Task: estimate the r2SCAN ΔSCF on r2SCAN+rVV10 geometries result for a surface Rh atom (bonded to 9 Rh, and to C of the adsorbate; 0.1 Å above the adsorbate-free surface's top heavy atom; one of 2 alike) beside intact adsorbed CF2 on clean Rh(111) surface (surface coverage 1.01 nm⁻²) (remark: its lab check passed, but had no case like this).
Answer: binding energy of the Rh 3d5/2 photoemission line (zero at the Fermi level, calibrated using one measured line) 307.08 eV, Rh 3d5/2 binding energy shift relative to the substrate peak -0.14 eV, initial-state term of ΔE_B(Rh 3d5/2) relative to the substrate line -0.38 eV and final-state (screening) contribution to the Rh 3d5/2 binding energy shift from the substrate line 0.24 eV